First-principles data

Crystal  System  Functional  Remark  Energy released on binding a free N atom, with the defect in charge state +1 both before and after [eV]
an O vacancy with added N near the interface of amorphous HfO2 on amorphous SiO2  2.0 Å into the amorphous HfO2 from interface 1  r2SCAN  one site in one model; a nearby site is lower; a lower state of another sort isn't counted; not checked against measurements  4.07